Computed values

Within r2SCAN+rVV10, K2Ga3Se4 (P-6m2) is found to have a static dielectric constant of 9.0. Within DFT-r2SCAN, orthorhombic Cu3VTe2S2 (Cmm2) is found to have a static dielectric constant of 9.2. Within r2SCAN+D4, trigonal LiCd2Cl5 (P3m1) is found to have a static dielectric constant of 9.6. Within DFT-PBEsol, RbCdScTe3 (Cmcm) is found to have a static dielectric constant of 19.9. Within DFT-r2SCAN, NaCaN (P4/nmm) is found to have a static dielectric constant of 65.2. PtP2H2 (P21/c) was studied in r2SCAN+rVV10, where its static dielectric constant equals 11.1. Within DFT-r2SCAN, Ca3GaN3 (Imm2) is found to have a static dielectric constant of 12.4. RbNbOCl4 (C2) was studied in r2SCAN+rVV10, where its static dielectric constant equals 6.1. KPd2Se3 (R-3m) was studied in r2SCAN+rVV10, where its static dielectric constant equals 13.5. tetragonal lithium magnesium nitride (LiMgN) (P4/nmm) was studied in DFT-r2SCAN, where its static dielectric constant equals 19.9. Within r2SCAN+D4, ScPS4 (P-1) is found to have a static dielectric constant of 8.6. Within DFT-r2SCAN, cubic zirconium vanadate (ZrV2O7) (Pa-3) is found to have a static dielectric constant of 16.8. In experiments on it, the static permittivity is 15.8 (ceramic, 298 K, above 10 MHz, ionic relaxation and grain-boundary polarisation frozen out, some porosity).